| Formula | Space group | System | Theory | Remark | Result |
|---|---|---|---|---|---|
| Ta2Pt3Se8 | Pbam | tantalum vacancy | HSE06 | - | donor level (+1/0) above E_v 0.32 eV; donor ionization energy (+1/0) 0.85 eV; acceptor ionization energy (0/-1) 0.69 eV; acceptor level (0/-1) below E_c 0.48 eV |
| GeAs4Te7 | P-3m1 | - | GW (G₀W₀@r2SCAN) | - | theoretical energy gap 0.5 eV |
| AuBiAs | P3m1 | - | r²SCAN | - | EFG V_zz (Au) 8.24 ×10²¹ V/m²; electric field gradient asymmetry η at the gold nucleus 0.00; Au quadrupolar coupling magnitude 109 MHz; highest Au NQR frequency 54.5 MHz |
| rhombohedral perovskite lanthanum aluminate | - | aluminum-site magnesium complexed with lanthanum-site calcium | HSE06 | the host may rearrange around Ca_La–Mg_Al(+2); a level of Ca_La–Mg_Al may be missing | pairing energy for p-type limit, E_F = E_v (positive means attraction) 0.67 eV |
| tungsten disulfide | P-6m2 | - | r2SCAN + SOC | The undoped crystal's own electrons and holes change the coefficient by 10 μV/K or more up to 10¹⁸ per cm³ at 900 K, and the second set's often at heavier doping and lower temperature too. Those values hang on the gap, and on giving electrons and holes the same relaxation time. r2SCAN usually makes a gap too narrow. HSE06 gives these bands a gap of 1.59 eV | intrinsic electrical conductivity in the c direction divided by the relaxation time at 600 K 4.8e-05 ×10¹⁸ per Ω m s; intrinsic electrical conductivity in the c direction divided by the relaxation time at 900 K 0.0034 ×10¹⁸ per Ω m s |
| AlPSe4 | P-42c | electrons as charge carriers | HSE06 + SOC | - | thermopower S with 1e+18 carriers/cm³ at 300 K -466 μV/K; thermopower S with 1e+19 carriers/cm³ at 300 K -272 μV/K; thermopower S with 1e+20 carriers/cm³ at 300 K -105 μV/K; thermopower S with 1e+21 carriers/cm³ at 300 K -22 μV/K |
| Fe5Rh6Zn | Immm | - | r2SCAN + SOC | - | magnetic anisotropy constant K 0.19 MJ/m³; magnetic anisotropy ΔE 0.038 meV per magnetic atom; magnetocrystalline anisotropy field μ₀H_A 0.29 T; theoretical (BH)_max 309 kJ/m³ |
| ordered Mg0.5Zn0.5O | R-3m | zinc-site gadolinium, under the most favorable growth conditions for the defect | r2SCAN with HSE06 band edges | - | formation energy with the Fermi level at midgap 0.66 eV |
| PtGeSe3 | C2/m | - | HSE06 + SOC | - | Seebeck coefficient α at 600 K without doping -462 μV/K |
| Mn2FeNi | P4mm | - | r2SCAN + SOC | - | magnetic anisotropy constant K -2.13 MJ/m³; magnetic anisotropy ΔE -0.17 meV per magnetic atom |
| LaNbSi | P4/nmm | - | r²SCAN | - | distance to the convex hull 25 meV atom⁻¹; atomisation energy per atom 5.62 eV per atom; DOS(E_F) 0.49 per eV per atom; bare electronic specific heat coefficient γ 3.45 mJ/(mol K²) |
| HgVSbI6 | P312 | - | r²SCAN | - | Weiss temperature θ_W 41 K |
| FeCl2F | Pnna | - | r2SCAN + SOC | - | magnetic anisotropy constant K 0.12 MJ/m³; magnetic anisotropy ΔE 0.057 meV per magnetic atom |
| Ca2Hf7O16 | R-3 | oxygen vacancy, 6c site (0, 0, 0.43), most favorable growth conditions for this defect | r2SCAN with HSE06 band edges | further charges may be stable | defect formation energy ΔH_D,q (q = 0, E_F = E_V) 0.53 eV |
| Pd4PtAg | Fddd | - | r2SCAN + SOC | - | magnetic anisotropy constant K 5.17 MJ/m³; magnetic anisotropy ΔE 0.59 meV per magnetic atom; magnetocrystalline anisotropy field μ₀H_A 64 T; dimensionless magnetic hardness (κ) 12.50; theoretical (BH)_max 8 kJ/m³ |
| baddeleyite (zirconia) | - | zirconium-site carbon | r2SCAN with HSE06 band edges | further charges may be stable | ZPL position for hole capture by a center of charge -2 4.10 eV; Franck–Condon relaxation energy on hole trapping by the -2 charge state 2.70 eV; average phonon energy for hole capture in charge state -2 50 meV; lower bound on the Huang–Rhys factor S for hole capture in charge state -2 53.5; classical barrier ΔE_b for non-radiative hole capture in the -2 charge state 0.18 eV; free-to-bound emission peak (radiative hole capture, initial q = -2) 1.40 eV |